First-principles data

With HSE06, we obtain for a regular As–As bond with an extra O near the interface of As-terminated GaAs(001) capped by Al$_{2}$O$_{3}$ (top interface Al$_{2}$O$_{3}$/GaAs(001) with As termination, no. 1, 1.0 Å on the GaAs side) (remark: one site in one model; shallow levels aren't counted; the passivant doesn't stay bonded at the defect; the defect moves or rebonds away from this site; includes a wider rearrangement of the stack) a q(E$_{F}$ = E$_{VBM}$), GaAs of 0.00 e and a stable defect charge state at E$_{F}$ = E$_{C}$ of GaAs of -2 e.